With GGA-PBEsol, we obtain for Fe$_2$WCSn (#123) (+1% isotropic strain within the (001) plane) (remark: doubtful) an E$_{MCA}$ (positive: easy axis, negative: easy plane) of 0.274 meV/atom and a MCA energy density (+ easy axis, − easy plane) of 3.417 MJ/m³. Calculations on Ti$_2$CrIr$_2$NiGa$_2$ (#115) with LDA yield a DOS within ~0.2 eV of E$_F$ of 0.568 states/eV per atom, a spin polarisation near the Fermi level of -27.82 %, a G$_{VRH}$ of 76.55 GPa, a VRH-averaged elastic modulus E of 206.9 GPa, an elastic tensor component C$_{11}$ of 367.1 GPa and an elastic tensor component C$_{12}$ of 118.2 GPa. Calculations on NbWMoS$_6$ (#8) with r2SCAN+rVV10 yield a DOS within ~0.2 eV of E$_F$ of 0.306 states/eV per atom. With r²SCAN, we obtain for PtNiAg$_2$Al$_6$ (#38) a density of 7.005 g/cm³, a ⟨d$_{NN}$⟩ of 2.609 Å, an a-axis length of 4.578 Å, a unit-cell parameter b of 4.711 Å, a cell length c of 13.88 Å and a ⟨d$_{NN}$⟩ (Pt site, 14-fold coordination) of 2.892 Å. Calculations on MgCdMn$_2$Te$_4$ (#160) with r²SCAN (remark: not the ground state; doubtful) yield a m$_e$* of 3.84 m0. Calculations on Cd$_3$PbSe$_4$ (#221) with r²SCAN yield an E$_{form}$ of -0.6 eV/atom. With TASK, we obtain for Cu$_2$N$_2$C$_2$SO (#6) a m$_e$* of 0.99 m0. With HSE, we obtain for In5GaP3As3 (Cm) a calculated E$_g$ (direct) of 0.952 eV.